Crystal  System  Theory  Remark  Result
baddeleyite-type HfO₂  W–Sr complex (W(Hf)–Sr(Hf)), charge +1, spin 1/2, about C1 symmetry, nucleus: O with 1 O at 2.07 Å and 4 Hf at 2.21 to 2.49 Å, 2.07 Å from the atom with the most spin  r2SCAN on HSE06 geometries  this charge is never the stable one; in a test radical the isotropic part was over 25% off the all-electron value  isotropic ¹⁷O hyperfine coupling a -100 MHz; axial ¹⁷O hyperfine coupling b (A∥ = a + 2b) -70.7 MHz
α-cristobalite SiO₂(101) at a single-silanol coverage of 4.9 groups/nm²  etch step (*CH2)(*O)2SiF + HF(g) + NH3(g) → (*CH2)(*O)SiF2 + *OH + NH3(g) (HF breaking the Si-O back bond, with NH3 as the proton's relay; CH2 in place of one of the site's O neighbours), 1.63 nm² cell  HSE06-D3(BJ)//r2SCAN+rVV10 with a ωB97M-V cluster correction  r2SCAN+rVV10 missed its lab check on barriers; a higher saddle may lie on the way; a proton is already shared or passed in the adsorbed state  activation barrier (from the adsorbed state) 1.41 eV